DFT results

We ran r2SCAN+D4, averaged at 300 K on Cu3Ga3Se4Br4 in I222 and found that its mean hole mass is 1.71 mₑ.
We ran r2SCAN+rVV10, averaged at 300 K on InHg₂Se₃I in P1 and found that its mean hole mass is 0.71 mₑ.
We ran r2SCAN+rVV10, averaged at 300 K on CaMn2Sb2 in P-3m1 and found that its mean hole mass is 0.41 mₑ.
We ran r2SCAN+rVV10, averaged at 300 K on Bi₃IBr in C2/m and found that its mean hole mass is 0.97 mₑ.
When Tl₂HfBr₆ (thallium hafnium bromide) in Fm-3m is calculated with r2SCAN+rVV10, averaged at 300 K, the mean hole mass is 1.29 mₑ.
We ran r2SCAN, averaged at 300 K on InOCl (indium oxychloride) in Pmmn and found that its mean hole mass is 1.72 mₑ.
We ran r2SCAN+rVV10, averaged at 300 K on silver scandium indium sulfide (Ag₂ScInS₄) in R-3m and found that its mean hole mass is 0.71 mₑ.
When BiOHS in P2₁ is calculated with r2SCAN+D4, averaged at 300 K, the mean hole mass is 0.78 mₑ.
When SnO (tin monoxide) in Iba2 is calculated with r2SCAN, averaged at 300 K, the mean hole mass is 0.91 mₑ.
We ran a calculation of effective masses (r2SCAN on HSE06's structure, without spin-orbit coupling) on β-magnesium arsenide and found that its mean hole mass is 0.32 mₑ, its density-of-states mass of the electrons is 0.72 mₑ, its electron mass in the lightest direction is 0.25 mₑ, its electron mass in the heaviest direction is 0.35 mₑ, its electrons' distance to the next band at their edge is 3.73 eV and its density-of-states mass of the holes is 0.60 mₑ.
When Sn₂SeS in Pmc2₁ is calculated with a calculation of effective masses (r2SCAN on HSE06's structure, without spin-orbit coupling), the mean hole mass is 0.48 mₑ, the density-of-states mass of the electrons is 0.49 mₑ, the electron mass in the lightest direction is 0.22 mₑ, the electron mass in the heaviest direction is 0.55 mₑ, the electrons' distance to the next band at their edge is 0.88 eV and the density-of-states mass of the holes is 0.56 mₑ.
When strontium lanthanum hydride (Sr₂LaH₇) in Immm is calculated with r2SCAN+rVV10, averaged at 300 K, the mean hole mass is 0.48 mₑ.
We ran r2SCAN, averaged at 300 K on GaBaSbO in Pmn2₁ and found that its mean hole mass is 0.28 mₑ.
When rubidium bismuth indium bromide (Rb₂BiInBr₆) in I4/m is calculated with r2SCAN+rVV10, averaged at 300 K, the mean hole mass is 0.17 mₑ.
We ran a calculation of effective masses (r2SCAN on HSE06's structure, without spin-orbit coupling) on Zn₄CaSe₄S in Imm2 and found that its mean hole mass is 1.29 mₑ, its density-of-states mass of the electrons is 0.187 mₑ, its electron mass in the lightest direction is 0.173 mₑ, its electron mass in the heaviest direction is 0.207 mₑ, its electrons' distance to the next band at their edge is 1.23 eV and its density-of-states mass of the holes is 3.292 mₑ.
When Ge₄Te₃I₂ in Cm is calculated with r2SCAN+rVV10, averaged at 300 K, the mean hole mass is 0.26 mₑ.
We ran r2SCAN, averaged at 300 K on CrAuSeS in R3m and found that its mean hole mass is 0.59 mₑ.
We ran a calculation of effective masses (r2SCAN on HSE06's structure, without spin-orbit coupling) on KNbN2 in Pbca and found that its mean hole mass is 2.58 mₑ, its hole mass in the lightest direction is 2.17 mₑ, its hole mass in the heaviest direction is 3.87 mₑ, its density-of-states mass of the holes is 4.27 mₑ, its holes' distance to the next band at their edge is 0.03 eV and its holes' least distance to the next band, among the states near their edge is 0.00 eV.
When TeO₂ (tellurium dioxide) in P-42₁m is calculated with PBEsol, averaged at 300 K, the mean hole mass is 1.66 mₑ.
We ran r2SCAN, averaged at 300 K on NbOBr₂ (niobium oxide dibromide) in C2 and found that its mean hole mass is 8.25 mₑ.
When Cs2O in P-3m1 is calculated with r2SCAN+rVV10, averaged at 300 K, the mean hole mass is 1.76 mₑ.
When Y2O2(CN2) in P-3m1 is calculated with r2SCAN, averaged at 300 K, the mean hole mass is 3.11 mₑ.
We ran r2SCAN+rVV10, averaged at 300 K on bismuth copper mercury sulfide (BiCuHgS₃) in Pc and found that its mean hole mass is 1.64 mₑ.
We ran r2SCAN, averaged at 300 K on lithium aluminum tin sulfide (LiAlSnS₄) in I-4 and found that its mean hole mass is 2.82 mₑ.
We ran r2SCAN, averaged at 300 K on InAsO₄ (indium arsenate) in I-4 and found that its mean hole mass is 9.12 mₑ.
We ran r2SCAN, averaged at 300 K on Pb₂ZrTiO₆ (PZT 50/50) in I4mm and found that its mean hole mass is 0.58 mₑ.
We ran r2SCAN+D4, averaged at 300 K on Ga₂SeS in Pnma and found that its mean hole mass is 0.48 mₑ.
When AlZnSbSe in Pmn2₁ is calculated with r2SCAN+rVV10, averaged at 300 K, the mean hole mass is 0.32 mₑ.
When TlInO2 in R-3m is calculated with r2SCAN, averaged at 300 K, the mean hole mass is 0.69 mₑ.
When strontium tin selenide (SrSn₃Se₄) in R3m is calculated with r2SCAN+rVV10, averaged at 300 K, the mean hole mass is 0.10 mₑ.
We ran r2SCAN, averaged at 300 K on Ga₂SiO₅ in Pnnm and found that its mean hole mass is 5.61 mₑ.
When CdI2-type germanium diiodide in P-3m1 is calculated with r2SCAN+rVV10, averaged at 300 K, the mean hole mass is 1.09 mₑ.